First-principles data

Compound & Space group & System & Method & Remark & Result \\
\hline
NbAu2 & P6/mmm & - & r2SCAN + spin-orbit coupling & not checked against measurements; the phonons aren't converged; the lattice has imaginary phonons at 295 K in one or more functionals & product of bulk resistivity and electron mean free path for current along a, with constant mean free path 32.2 ×10⁻¹⁶ Ω m²; ρ₀λ product along c (constant mean free path approximation) 9.22 ×10⁻¹⁶ Ω m²; product of bulk resistivity and electron mean free path, averaged over current directions, with constant mean free path 17.6 ×10⁻¹⁶ Ω m² \\
Al8Mo3 & C2/m & r2SCAN structure, axes b < a < c & r2SCAN meta-GGA & its Fermi surface is small, so slight doping could change this greatly; it has a gap, or nearly one, in some functional, so may be no metal & product of bulk resistivity and electron mean free path ρ_0λ (constant λ, conductivity averaged over directions) 454 ×10⁻¹⁶ Ω m² \\
Pd5AgP & P4/mmm & r2SCAN structure & LAK & - & product of bulk resistivity and electron mean free path for current along a, with constant mean free path 14.1 ×10⁻¹⁶ Ω m²; ρ₀λ product along c (constant mean free path approximation) 12.6 ×10⁻¹⁶ Ω m²; product of bulk resistivity and electron mean free path ρ_0λ (constant λ, conductivity averaged over directions) 13.6 ×10⁻¹⁶ Ω m² \\
B1 YTe & - & r2SCAN structure & HSE06 hybrid DFT & without dispersion, so weakly bound layers or chains may lie too far apart; the lattice has imaginary phonons at 295 K in one or more functionals & resistivity–mean free path product, constant-λ approximation 12.1 ×10⁻¹⁶ Ω m² \\
LiRhIn2 & Fm-3m & r2SCAN structure & r2SCAN + spin-orbit coupling & - & resistivity–mean free path product, constant-λ approximation 9.57 ×10⁻¹⁶ Ω m² \\
delafossite CoPdO2 & R-3m & r2SCAN structure & r2SCAN meta-GGA & - & product of bulk resistivity and electron mean free path for current along a, with constant mean free path 15.5 ×10⁻¹⁶ Ω m²; ρ₀λ product along c (constant mean free path approximation) 4470 ×10⁻¹⁶ Ω m²; product of bulk resistivity and electron mean free path ρ_0λ (constant λ, conductivity averaged over directions) 23.3 ×10⁻¹⁶ Ω m² \\
rock-salt TiC & - & - & r2SCAN + spin-orbit coupling & not checked against measurements & resistivity–mean free path product, constant-λ approximation 23.3 ×10⁻¹⁶ Ω m² \\
LaPd3S4 & Pm-3n & r2SCAN structure & r2SCAN meta-GGA & - & resistivity–mean free path product, constant-λ approximation 28.6 ×10⁻¹⁶ Ω m² \\
BaRh2P2 & I4/mmm & r2SCAN structure & DFT (PBEsol) & - & product of bulk resistivity and electron mean free path for current along a, with constant mean free path 12.3 ×10⁻¹⁶ Ω m²; ρ₀λ product along c (constant mean free path approximation) 16.7 ×10⁻¹⁶ Ω m²; product of bulk resistivity and electron mean free path ρ_0λ (constant λ, conductivity averaged over directions) 13.5 ×10⁻¹⁶ Ω m² \\
Y11Ni4In9 & Cmmm & r2SCAN structure, axes c < a < b & r2SCAN + spin-orbit coupling & - & product of bulk resistivity and electron mean free path for current along a, with constant mean free path 46.1 ×10⁻¹⁶ Ω m²; ρλ along the b axis at constant λ 62.9 ×10⁻¹⁶ Ω m²; ρ₀λ product along c (constant mean free path approximation) 14.7 ×10⁻¹⁶ Ω m²; product of bulk resistivity and electron mean free path ρ_0λ (constant λ, conductivity averaged over directions) 28.4 ×10⁻¹⁶ Ω m² \\
HfNiSi & Pnma & r2SCAN structure, axes b < a < c & LAK & - & product of bulk resistivity and electron mean free path for current along a, with constant mean free path 153 ×10⁻¹⁶ Ω m²; ρλ along the b axis at constant λ 97.5 ×10⁻¹⁶ Ω m²; ρ₀λ product along c (constant mean free path approximation) 135 ×10⁻¹⁶ Ω m²; product of bulk resistivity and electron mean free path ρ_0λ (constant λ, conductivity averaged over directions) 124 ×10⁻¹⁶ Ω m² \\
SrNiGe2 & Cmcm & r2SCAN structure, axes c < a < b & DFT (PBEsol) & - & product of bulk resistivity and electron mean free path for current along a, with constant mean free path 13.1 ×10⁻¹⁶ Ω m²; ρλ along the b axis at constant λ 24.0 ×10⁻¹⁶ Ω m²; ρ₀λ product along c (constant mean free path approximation) 9.41 ×10⁻¹⁶ Ω m²; product of bulk resistivity and electron mean free path ρ_0λ (constant λ, conductivity averaged over directions) 13.4 ×10⁻¹⁶ Ω m² \\
CsHgBr3 & Pm-3m & r2SCAN structure & HSE06 hybrid DFT & without dispersion, so weakly bound layers or chains may lie too far apart; its Fermi surface is small, so slight doping could change this greatly & resistivity–mean free path product, constant-λ approximation 312 ×10⁻¹⁶ Ω m² \\
MoSi2-type Au2Al & - & r2SCAN structure & r2SCAN meta-GGA & the lattice has imaginary phonons at 295 K in one or more functionals & product of bulk resistivity and electron mean free path for current along a, with constant mean free path 9.99 ×10⁻¹⁶ Ω m²; ρ₀λ product along c (constant mean free path approximation) 14.1 ×10⁻¹⁶ Ω m²; product of bulk resistivity and electron mean free path ρ_0λ (constant λ, conductivity averaged over directions) 11.1 ×10⁻¹⁶ Ω m² \\
V2GaC MAX phase & - & - & TASK & not checked against measurements & product of bulk resistivity and electron mean free path for current along a, with constant mean free path 9.91 ×10⁻¹⁶ Ω m²; ρ₀λ product along c (constant mean free path approximation) 18.7 ×10⁻¹⁶ Ω m²; product of bulk resistivity and electron mean free path, averaged over current directions, with constant mean free path 11.8 ×10⁻¹⁶ Ω m² \\
Li5Ni3N3 & P-62m & - & RPBE & not checked against measurements & product of bulk resistivity and electron mean free path for current along a, with constant mean free path 219 ×10⁻¹⁶ Ω m²; ρ₀λ product along c (constant mean free path approximation) 4.19 ×10⁻¹⁶ Ω m²; product of bulk resistivity and electron mean free path, averaged over current directions, with constant mean free path 12.1 ×10⁻¹⁶ Ω m² \\
L12 Al3Zr & Pm-3m & r2SCAN structure & LAK & - & resistivity–mean free path product, constant-λ approximation 9.79 ×10⁻¹⁶ Ω m² \\
CaCdGe & P-62m & r2SCAN structure & HSE06 hybrid DFT & its Fermi surface is small, so slight doping could change this greatly; this method found a gap on its coarse mesh, which may be false & product of bulk resistivity and electron mean free path for current along a, with constant mean free path 522 ×10⁻¹⁶ Ω m²; ρ₀λ product along c (constant mean free path approximation) 292 ×10⁻¹⁶ Ω m²; product of bulk resistivity and electron mean free path ρ_0λ (constant λ, conductivity averaged over directions) 414 ×10⁻¹⁶ Ω m² \\
KNa2 & P6_3/mmc & r2SCAN structure & LAK & a lower, magnetic state may exist & product of bulk resistivity and electron mean free path for current along a, with constant mean free path 23.4 ×10⁻¹⁶ Ω m²; ρ₀λ product along c (constant mean free path approximation) 22.7 ×10⁻¹⁶ Ω m²; product of bulk resistivity and electron mean free path ρ_0λ (constant λ, conductivity averaged over directions) 23.2 ×10⁻¹⁶ Ω m² \\
CaCdPb & P-62m & r2SCAN structure & HSE06 hybrid DFT & - & product of bulk resistivity and electron mean free path for current along a, with constant mean free path 57.3 ×10⁻¹⁶ Ω m²; ρ₀λ product along c (constant mean free path approximation) 75.3 ×10⁻¹⁶ Ω m²; product of bulk resistivity and electron mean free path ρ_0λ (constant λ, conductivity averaged over directions) 62.3 ×10⁻¹⁶ Ω m² \\
ScOs3B4 & Cmcm & r2SCAN structure, axes a < c < b & DFT (PBEsol) & - & product of bulk resistivity and electron mean free path for current along a, with constant mean free path 19.3 ×10⁻¹⁶ Ω m²; ρλ along the b axis at constant λ 363 ×10⁻¹⁶ Ω m²; ρ₀λ product along c (constant mean free path approximation) 16.6 ×10⁻¹⁶ Ω m²; product of bulk resistivity and electron mean free path ρ_0λ (constant λ, conductivity averaged over directions) 26.1 ×10⁻¹⁶ Ω m² \\
BaIrGe3 & I4mm & r2SCAN structure & r2SCAN meta-GGA & - & product of bulk resistivity and electron mean free path for current along a, with constant mean free path 24.8 ×10⁻¹⁶ Ω m²; ρ₀λ product along c (constant mean free path approximation) 15.6 ×10⁻¹⁶ Ω m²; product of bulk resistivity and electron mean free path ρ_0λ (constant λ, conductivity averaged over directions) 20.7 ×10⁻¹⁶ Ω m² \\
CrB-type VB & - & - & TASK & not checked against measurements & product of bulk resistivity and electron mean free path for current along a, with constant mean free path 18.1 ×10⁻¹⁶ Ω m²; ρλ along the b axis at constant λ 12.0 ×10⁻¹⁶ Ω m²; ρ₀λ product along c (constant mean free path approximation) 11.8 ×10⁻¹⁶ Ω m²; product of bulk resistivity and electron mean free path, averaged over current directions, with constant mean free path 13.5 ×10⁻¹⁶ Ω m² \\
HfAu3 & Pmmn & r2SCAN structure, axes a < c < b & r2SCAN + spin-orbit coupling & - & product of bulk resistivity and electron mean free path for current along a, with constant mean free path 17.0 ×10⁻¹⁶ Ω m²; ρλ along the b axis at constant λ 10.1 ×10⁻¹⁶ Ω m²; ρ₀λ product along c (constant mean free path approximation) 23.7 ×10⁻¹⁶ Ω m²; product of bulk resistivity and electron mean free path ρ_0λ (constant λ, conductivity averaged over directions) 15.0 ×10⁻¹⁶ Ω m² \\